First-principles data

## NbMo2Se4Te2, ultrathin sheet
N12 results
remark: doubtful: the cell's symmetry or starting geometry may have kept it from a lower structure
near-Fermi-level density of states (DOS, window half-width ≈ 0.4 eV): 0.489 states/eV per atom

## BaYZn2Ge2 (P63/mmc), Al at the Zn position, 1 out of 12
MACE-MPA-0 (machine-learned potential) results
substitutional energy: 0.18 eV

## Rh5AgIn4 (P4/mmm)
DFT-PBEsol results
remark: without LO-TO splitting
maximum zone-center phonon frequency (no LO-TO splitting): 205 cm^-1

## WMn2Ga(110) surface (P4/mmm), film thickness 6.3 Å
DFT-HSE06 results
remark: doubtful: it includes the strain energy of another functional's geometry
surface energy σ: 1.56 J/m^2

## Nb6NiCu (I4/mmm)
DFT-PBEsol results
near-Fermi-level density of states (DOS, window half-width ≈ 0.2 eV): 1.039 states/eV per atom
GH: 45.65 GPa
Hill-averaged Young's modulus: 126.5 GPa
C11: 256.9 GPa
C12: 181.0 GPa
C13: 130.3 GPa

## 1T-CoSe2
r2SCAN+rVV10 results
near-Fermi-level density of states (DOS, window half-width ≈ 0.2 eV): 0.566 states/eV per atom
Fermi-surface average of vF: 4.490 10⁵ m/s

## Pb4Cd2Se5Te (P-3m1)
optB88-vdW results
formation enthalpy: -0.56 eV atom⁻¹

## Ac2ZnMnO6 (C2/m), neutral O vacancy (site 1 of 2), 30-atom cell
DFT-PBEsol results
total spin magnetic moment of the cell: 9 Bohr magnetons
maximum spin magnetic moment on a single atom: 2.828 Bohr magnetons

## AgAt(110) surface (F-43m), film thickness 11.7 Å
PET-MAD-S 1.6 (machine-learned potential) results
surface energy σ: -0.02 J/m^2

## CaSc4Ga5(110) surface (P4/mmm), film thickness 9.5 Å
DFT (LDA) results
remark: doubtful: it includes the strain energy of another functional's geometry
surface energy σ: 1.31 J/m^2

## La6GeBi2Te3 (C2/m), neutral Ge antisite on the Bi site, vs. pure elements, 36 atoms/cell
DFT (LDA) results
remark: doubtful: it includes the strain energy of another functional's geometry
defect formation energy: 0.70 eV

## ZrNiSi (Imm2), (100) surface, 3.9 Å film
DFT-r2SCAN results
theoretical E_gap: 0.00 eV